Simulation summary

OFR2 run on Zr12AlGaO2 (R-3, No. 148), (0001) biaxial strain, ε = +0.5% finished: theoretical band gap = 0.00 eV
r2SCAN run on VWHf2C4 (R-3m) finished: reflectance at 589 nm = 45.73 %, refractive index at 589 nm = 2.808, extinction coefficient at 589 nm = 2.489, refractive index at 193 nm = 2.078, extinction coefficient at 193 nm = 2.092
HSE06 run on W6InSn (Pm-3), on the lattice of Nb6InSn finished: density of states within about 0.2 eV of the Fermi level = 0.486 states/eV per atom
PET-MAD-S 1.6 (machine-learned potential) run on SbIn3S4Te2 (Cm, No. 8) finished: volume = 32.6 Å³/atom
PET-OMAD-S (machine-learned potential) run on Li3PSe4 (I-42m, No. 121) finished: volume = 22.4 Å³/atom
LDA run on CoPd5 (C2/m) finished: density of states within about 0.2 eV of the Fermi level = 1.393 states/eV per atom, spin polarisation near the Fermi level = -46.61 %, largest spin moment on one atom = 2.086 μB
OFR2 run on CoPt2Ni5 (I4/mmm, No. 139), [001] axis strained uniaxially by +0.75% finished: net magnetic moment = 0.71 μB/atom
HSE06+D3 run on C14H12Cl6Si2 (P-1, No. 2), (001) biaxial strain, ε = +1% (remark: doubtful) finished: hole mass (harmonic mean over directions) = 4.913 m_e
PBEsol run on NiAs-type NbS finished: lattice constant a = 3.253 Å, lattice constant c = 6.596 Å, density = 6.867 g/cm³, mean distance to the nearest neighbour = 2.499 Å; vs observed: a = 3.32, c = 6.46 Å (NiAs type, 298 K)
LDA run on Ba2IrC6 (Fm-3m, No. 225) (remark: doubtful: it includes the strain energy of another functional's geometry) finished: formation energy = 1.50 eV/atom
HSE06 run on TaMnIrNi (Pmmm, No. 47) finished: density of states within about 0.2 eV of the Fermi level = 0.380 states/eV per atom, spin polarisation near the Fermi level = -80.65 %, largest spin moment on one atom = 3.504 μB
r2SCAN run on CsRbAg2SSe (Amm2, No. 38) finished: mean electron effective mass = 0.47 m_e